Computed values

Crystal; Symmetry; Theory; Remark; Net magnetic moment [μB/atom]
tetragonal CdP2 (cadmium diphosphide); I4122; r2SCAN; -; 0.00
cubic Fe5Nb4Sb4; P-43m; r2SCAN; -; 0.16
cubic TaCaN2; Fd-3m; r2SCAN; -; 0.00
TaF3; Immm; rev-vdW-DF2; -; 0.00
hexagonal Ga2In7Ni9; P-62m; r2SCAN; -; 0.00
monoclinic SrB2O4 (strontium metaborate); C2; r2SCAN; -; 0.00
hexagonal PdAg2O3; P63cm; r2SCAN; -; 0.00
orthorhombic AgAsSe; Pnma; r2SCAN; -; 0.00
tetragonal NiFe2NbTi2As3; I-4m2; r2SCAN; -; 0.00
hexagonal MoWTe2Se2; P-6m2; rev-vdW-DF2; -; 0.00
orthorhombic AlBiBa2Te2Se3; Pnma; r2SCAN; -; 0.00
PrOs2Si2; I4/mmm; r2SCAN; 4f moments left out; 0.00
P4Se3; R3m; r2SCAN; -; 0.00
TiNbCd2; P4mm; r2SCAN; the magnetic order is undecided; 0.18
Cs2SnBr2F4; I4/mmm; r2SCAN; -; 0.00
rhombohedral Ti3Li2N4; R-3m; r2SCAN; -; 0.00
orthorhombic Sr5Sb2O2; Ima2; r²SCAN+rVV10; -; 0.00
monoclinic ZnTlRbSiTe4; C2/c; HSE06; -; 0.00
BeGeN2; I-42d; HSE06; -; 0.00
Ti8Ta5N15; P-1; r2SCAN; -; 0.00
HgCd2SeS2; P3m1; r²SCAN+rVV10; -; 0.00
Ni2BeZn; P4/mmm; r2SCAN; -; 0.00
Ni5O4S; P63/mmc; r2SCAN; -; 0.00
rhombohedral V2Al2PtTe7; R3m; r²SCAN+D4; -; 0.00